{"formula": "RbC", "sg": "Pnma, #62", "case": "(010) surface, d_slab = 11.7 Å", "xc": "PBEsol", "surface energy γ [J/m2]": 0.3}
{"formula": "RuMo5Nb6", "sg": "Immm, #71", "case": "(001) surface, d_slab = 6.8 Å", "xc": "HSE06", "remark": "doubtful: it includes the strain energy of another functional's geometry", "surface energy γ [J/m2]": 3.2}
{"formula": "Ag2CuSbTe4", "sg": "I-42m", "case": "(100) surface, 6.2 Å film", "xc": "HSE06", "remark": "doubtful: it includes the strain energy of another functional's geometry", "surface energy γ [J/m2]": 0.4}
{"formula": "GaIn4P4Sb", "sg": "Imm2, #44", "case": "(010) surface, d_slab = 8.4 Å", "xc": "PET-OMat-S+D3(BJ) (machine-learned potential)", "surface energy γ [J/m2]": 0.7}
{"formula": "Ni2Co", "sg": "P-3m1, #164", "case": "(0001) surface, d_slab = 18.0 Å", "xc": "PET-OMat-S (machine-learned potential)", "surface energy γ [J/m2]": 1.9}
{"formula": "Ga2Rh2Sr", "sg": "Fddd, #70", "case": "(010) surface, d_slab = 5.2 Å", "xc": "PBEsol", "surface energy γ [J/m2]": 1.4}
{"formula": "TiAl5", "sg": "C2/m", "case": "(010) surface, 17.1 Å film", "xc": "r2SCAN", "surface energy γ [J/m2]": 0.9}
{"formula": "In3Sc2N5", "sg": "R3m, #160", "case": "(11-20) surface, d_slab = 7.0 Å", "xc": "r2SCAN", "surface energy γ [J/m2]": 1.6}
{"formula": "orthorhombic NiGe", "sg": "Pnma", "case": "(001) surface, 5.7 Å film", "xc": "LDA", "remark": "doubtful: it includes the strain energy of another functional's geometry", "surface energy γ [J/m2]": 1.7}
{"formula": "Ni2YGe", "sg": "P63/mmc, #194", "case": "(10-10) surface, d_slab = 3.5 Å", "xc": "MACE-MPA-0 (machine-learned potential)", "surface energy γ [J/m2]": 1.7}
{"formula": "SmSeO3Cl", "sg": "Pnma, #62", "case": "(010) surface, d_slab = 7.1 Å", "xc": "r2SCAN", "remark": "doubtful: it includes the strain energy of another functional's geometry", "surface energy γ [J/m2]": 0.4}
{"formula": "AgTeI", "sg": "C2/m, #12", "case": "(010) surface, d_slab = 4.2 Å", "xc": "LDA", "remark": "doubtful: it includes the strain energy of another functional's geometry", "surface energy γ [J/m2]": 0.4}